When ScInAlGaO₆ [Cm, no. 8] is calculated with PBEsol, the energy relative to the composition-weighted average of In₂AlGaO₆ and Sc₂AlGaO₆ in their Cm forms is 5.983 meV atom⁻¹.